DFT (PBEsol) gives the delta-hafnium nitride (001) surface (9.0 Å film) a surface formation energy of 1.8 J/m². DFT (r2SCAN) predicts that Sn2GeSe6 (space group C2/m) has a computed bandgap of 0.5 eV. DFT (LDA) gives the In_Si defect in Ge5Si (space group Cm, monoclinic) (under +1.5% of biaxial strain in the (11-20) plane ({110} on the underlying cubic axes), 1 in 4) (remark: doubtful: it includes the strain energy of another functional's geometry) a substitution energy E_sub of 0.4 eV. DFT (LDA) predicts that TiSiC2 (space group P3m1, trigonal) has a computed widest gap in the density of states around EF of 1.019 eV and a computed HOMO-LUMO gap of 1.019 eV. PBE0 predicts that InGa3Sb4 (space group R3m, rhombohedral) has a computed smallest direct gap of 0.632 eV. Experimentally, Ga0.75In0.25Sb (alloy, F-43m) has a band gap of 0.5 eV (polycrystal, 300 K, electrical and optical). DFT (r2SCAN) predicts that the C_P defect in boron subphosphide (space group R-3m, rhombohedral) (1 in 4) has an a of 5.883 angstrom, a length of lattice vector c of 11.65 angstrom, a mean distance between the dopant and its 3 nearest neighbours of 1.702 angstrom and a relative change in mean atomic volume of -4.620 %. DFT (PBE) predicts that the CoAl6 (100) surface (space group C2/m, monoclinic) (12.9 Å film) has a workfunction of 4.1 eV. PET-OMat-S (machine-learned potential) predicts that α′-FeCo has a formation enthalpy of -0.1 eV/atom. r²SCAN+D3(BJ) gives a free-standing 2D crystal of antimony sulfide (space group R-3m, rhombohedral) (3 layers) a computed bandgap of 0.5 eV. Measurements on bulk Sb2S3 (orthorhombic, Pnma) find a band gap of 1.72 eV (298 K, direct). DFT (r2SCAN) gives the Be_Ga defect (site 3 of 3) in InGa3As2Sb2 (space group P3m1, trigonal) (under +1.6% of biaxial strain in the (0001) plane, 1 in 12) (remark: doubtful) a substitution energy E_sub of 1.0 eV. DFT (PBEsol) predicts that SnSi2 (space group Cm, monoclinic) has a mean bond length at the Sn site for 4-fold coordination of 2.602 angstrom. DFT (PBE) gives the Vac_Mo× defect in WMoN2 (space group P3m1, trigonal) (36-atom cell, from the pure elements) (remark: doubtful: it includes the strain energy of another functional's geometry) an energy of formation of 1.4 eV. DFT (PBE) predicts that the AgSn2 (110) surface (space group I4/mmm, tetragonal) (4.6 Å film) (remark: doubtful) has a density of states within about 0.2 eV of the Fermi energy of 0.347 states/eV per atom. rVV10 gives a free-standing 2D crystal of GeSb2Se2Te2 (remark: doubtful) a valence band maximum below the vacuum level of 6.0 eV. DFT (PBE) gives the Ga_As× defect (site 2 of 6) in Ga5AlAs6 (space group P3m1, trigonal) (36-atom cell) an average outward movement of the atoms coordinating the defect site of 0.004 angstrom and a largest displacement magnitude among host-lattice atoms of 0.092 angstrom. DFT (PBE) gives a (10-10) thin film of indium nitride (about 12 Å thick, with Ga for the outermost In) an E_vac − E_CBM of 5.0 eV.